Calculated properties

We ran r²SCAN, against HSE06's band edges on Pd$_\text{Al}$ in monoclinic aluminum niobate (C2/m, No. 12) and found that its donor ionization energy is 2.23 eV, its acceptor ionization energy ΔE$_{A}$ from the valence band edge is 3.73 eV and its deepest defect level measured from the nearest band edge is 2.23 eV.
We ran r2SCAN on neutral V$_\text{Rh}$ in Rh$_{2}$S$_{3}$ (rhodium(III) sulfide) (Pbcn, No. 60) (Rh-rich) and found that its formation energy is 3.42 eV.
We ran r2SCAN on Ba3Zr2O7 (I4/mmm) and found that its formation energy from the elements is -3.48 eV per atom.
We ran r2SCAN on a (311)-oriented surface of Aurivillius-phase strontium bismuth tantalate (Cmc2$_{1}$, No. 36) and found that its surface energy per unit area is 1.01 J/m2.
When F$_\text{i}$ in Gd$_{3}$Ga$_{5}$O$_{12}$ (gadolinium gallium garnet) (Ia-3d, No. 230) is calculated with r2SCAN, the relaxation volume of one F interstitial is 9.0 Å3 and the net cell magnetic moment change ΔM for one added F atom is 1 μ_B.
We ran r2SCAN on Rb$_{2}$Nb$_{3}$F$_{9}$ (rubidium niobium fluoride) (C2/m, No. 12) and found that its B$_{0}$ is 18 GPa.
When a (001)-oriented surface of Y$_{2}$GeS (I4$_{1}$/amd, No. 141) is calculated with r2SCAN, the surface energy per unit area is 0.78 J/m2.
We ran r²SCAN+rVV10 on laitakarite (Bi$_{4}$Se$_{3}$) (R-3m, No. 166) and found that its ρ$_{calc}$ is 8.28 g cm⁻³, its E$_{compound}$ − E$_{competing}$ phases is 5 meV atom⁻¹, its cohesive energy of the solid is 2.90 eV per atom and its density of states at the Fermi level is 0.05 per eV per atom.